{"compound": "Al₂Au₄Sr₃", "space_group": "C2/m, #12", "method": "PET-OMAD-S (machine-learned potential)", "formation energy [eV/atom]": -0.66}